| Formula | Space group | Case | Functional | Remark | Surface energy [J/m^2] | measured |
|---|---|---|---|---|---|---|
| cubic Cd3Nb | Pm-3m | (111) surface, 4.9 Å film | DFT-r2SCAN | - | 1.18 | - |
| tetragonal NbW4 | I4/mmm | (110) surface, 4.5 Å film | DFT-PBEsol | - | 3.30 | - |
| orthorhombic Au2P2Pb | Cmcm | (110) surface, 12.7 Å film | DFT (LDA) | doubtful: it includes the strain energy of another functional's geometry | 0.72 | - |
| bcc Fe | Im-3m | (001) surface, 11.3 Å film | MACE-MPA-0 (machine-learned potential) | - | 2.50 | Fe (Im-3m): mean surface energy 1.95 J/m² |